DFT results

WC predicts that PtTe (space group No. 131) has a frequency of the lowest Γ-point optical mode (negative values denote imaginary frequencies) of 64.25 cm⁻¹.

PET-OMat-S (machine-learned potential) predicts that ordered Al₀.₇₅In₀.₂₅N (space group No. 221) (-3% [110] uniaxial strain, lateral dimensions fixed) has a frequency of the lowest Γ-point optical mode (negative values denote imaginary frequencies) of 140.8 cm⁻¹.

CHGNet 0.3.0 (machine-learned potential) predicts that ZnO (+2.4% [0001] uniaxial strain, lateral dimensions fixed) has a frequency of the lowest Γ-point optical mode (negative values denote imaginary frequencies) of 89.56 cm⁻¹.

PET-MAD-S 1.6 (machine-learned potential) gives TiSi₄C₅ (space group No. 160) a frequency of the lowest Γ-point optical mode (negative values denote imaginary frequencies) of 121.8 cm⁻¹.

PET-OMat-S (machine-learned potential) predicts that Ni₆PtFe (space group No. 25) has a frequency of the lowest Γ-point optical mode (negative values denote imaginary frequencies) of 116.7 cm⁻¹.

GGA-PBEsol predicts that PdLi (space group No. 187) (+3% (101̄0) biaxial strain) has a frequency of the lowest Γ-point optical mode (negative values denote imaginary frequencies) of 152.2 cm⁻¹.

PET-MAD-S 1.6 (machine-learned potential) predicts that GaBaLiF₆ (space group No. 149) has a frequency of the lowest Γ-point optical mode (negative values denote imaginary frequencies) of 52.57 cm⁻¹.

LDA predicts that CrF₂ (space group No. 14) (+2.4% (100) biaxial strain) has a frequency of the lowest Γ-point optical mode (negative values denote imaginary frequencies) of 44.02 cm⁻¹.

PET-OMat-S (machine-learned potential) predicts that Al₃Co₂ (space group No. 166) has a frequency of the lowest Γ-point optical mode (negative values denote imaginary frequencies) of 85.98 cm⁻¹.

GGA-PBEsol predicts that SnSi₅C₆ (space group No. 156) (at 1.5 GPa) has a frequency of the lowest Γ-point optical mode (negative values denote imaginary frequencies) of 89.60 cm⁻¹.

GGA-PBE predicts that a sheet of GeS has a frequency of the lowest Γ-point optical mode (negative values denote imaginary frequencies) of 86.98 cm⁻¹.

PBE+D4 predicts that ordered CdS₀.₅Se₀.₅ (space group No. 156) (+2.25% biaxial strain parallel to (0001), zero out-of-plane strain) has a frequency of the lowest Γ-point optical mode (negative values denote imaginary frequencies) of 34.46 cm⁻¹.

PET-OMat-S (machine-learned potential) gives ordered Zr₀.₅Ti₀.₅O₂ (space group No. 115) (at 10 GPa) a frequency of the lowest Γ-point optical mode (negative values denote imaginary frequencies) of -132.0 cm⁻¹.

GGA-PBEsol predicts that polar orthorhombic HfO₂ (space group No. 29) (-2% [100] uniaxial strain) has a frequency of the lowest Γ-point optical mode (negative values denote imaginary frequencies) of 123.7 cm⁻¹, a direction-averaged optical dielectric constant of 5.079 and a long-wavelength refractive index n_∞ averaged over polarisation directions of 2.254. In the lab, unstrained HfO2 (phase not stated) shows an electronic permittivity of 4 (refractive index squared) and a refractive index of 1.95 (infrared).

PET-MAD-S 1.6 (machine-learned potential) gives InAgRbCsI₆ (space group No. 216) a frequency of the lowest Γ-point optical mode (negative values denote imaginary frequencies) of 27.28 cm⁻¹.

MACE-MPA-0 (machine-learned potential) gives Fe5Rh4Ni (space group P4/m) a frequency of the lowest Γ-point optical mode (negative values denote imaginary frequencies) of 71.76 cm⁻¹.

PET-OMAD-S (machine-learned potential) predicts that CsGeI₂Br (space group No. 47) (-1% (001) biaxial strain) has a frequency of the lowest Γ-point optical mode (negative values denote imaginary frequencies) of -76.47 cm⁻¹.

PBE+D3(BJ) gives ZrTe2 (space group P-3m1) (+1% biaxial strain in the (0001) plane) a frequency of the lowest Γ-point optical mode (negative values denote imaginary frequencies) of 100.7 cm⁻¹.

optB88-vdW predicts that L12 Pt₃Ti (space group No. 221) has a frequency of the lowest Γ-point optical mode (negative values denote imaginary frequencies) of 91.78 cm⁻¹.

PET-OMat-S (machine-learned potential) predicts that PdCoGeSi (space group No. 99) has a frequency of the lowest Γ-point optical mode (negative values denote imaginary frequencies) of 130.9 cm⁻¹.

GGA-PBE gives MoTa (space group No. 221) (shear strain of +1.8% between the [001] and [110] directions) a frequency of the lowest Γ-point optical mode (negative values denote imaginary frequencies) of 218.2 cm⁻¹.

GGA-PBE predicts that Ga₄AsPSb₂ (space group No. 6) has a frequency of the lowest Γ-point optical mode (negative values denote imaginary frequencies) of 49.35 cm⁻¹.

GGA-PBEsol gives ordered AlP₀.₅As₀.₅ (space group No. 160) a frequency of the lowest Γ-point optical mode (negative values denote imaginary frequencies) of 85.18 cm⁻¹.

GGA-PBE predicts that Ga2AlP2Sb (space group P3m1) (on the lattice of Ga2AlAs2Sb) has a frequency of the lowest Γ-point optical mode (negative values denote imaginary frequencies) of 52.01 cm⁻¹.